{"compound": "Pt_Ru in the outermost atomic layer of Ru(0001)", "method": "rev-vdW-DF2", "height of Pt above the clean surface's top atoms [Å]": 0.13, "displacement of Pt from the lattice site [Å]": 0.13, "distance from Pt to the nearest Ru [Å]": 2.70, "Bader charge of Pt [e]": -0.52, "largest displacement of a host atom [Å]": 0.03}
{"compound": "Pt in place of one Si atom in the top plane of the Si-terminated Mo3Si(110) surface", "method": "rev-vdW-DF2", "height of Pt above the clean surface's top atoms [Å]": 0.24, "displacement of Pt from the lattice site [Å]": 0.26, "distance from Pt to the nearest Mo [Å]": 2.69, "Bader charge of Pt [e]": -0.84, "largest displacement of a host atom [Å]": 0.11}
{"compound": "Pt_W in W(100) (site depth 3.1 Å)", "method": "rev-vdW-DF2", "height of Pt above the clean surface's top atoms [Å]": -3.06, "displacement of Pt from the lattice site [Å]": 0.04, "distance from Pt to the nearest W [Å]": 2.74, "Bader charge of Pt [e]": -1.11, "largest displacement of a host atom [Å]": 0.08}
{"compound": "Pt_Ir in Ir(111) (site depth 2.2 Å)", "method": "rev-vdW-DF2", "height of Pt above the clean surface's top atoms [Å]": -2.18, "displacement of Pt from the lattice site [Å]": 0.00, "distance from Pt to the nearest Ir [Å]": 2.74, "Bader charge of Pt [e]": -0.11, "largest displacement of a host atom [Å]": 0.06}